Simulation summary

r²SCAN+rVV10 run on orthorhombic AlInN2(010) [wurtzite (10-10)] on a rhombohedral NaBiO3(0001) substrate finished: work of separation = 1.05 J/m², shortest distance across = 2.11 Å, interface dipole = 1.22 eV
HSE06 run on interfacial germanium impurity on silicon lattice sites, TiN(001) on Si(001), 2D concentration of 1.35×10¹⁴ atoms per cm² (remark: an idealized interface; the same calculation in r2SCAN failed its lab check) finished: electron barrier = 0.67 eV, hole barrier = 0.48 eV